According to PBEsol on r²SCAN geometries, dissolved Cu in TaN [P-6m2] (rich limits set by the pure elements or spontaneous vacancies, ignoring other compounds) (remark: the same calculation in r2SCAN missed its lab check) has an equilibrium activation energy Q for diffusion via Ta vacancies in the Ta-rich limit, measured from its lowest-energy site of 6.22 eV and an equilibrium activation energy Q for diffusion via Ta vacancies in the N-rich limit, measured from its lowest-energy site of 3.55 eV.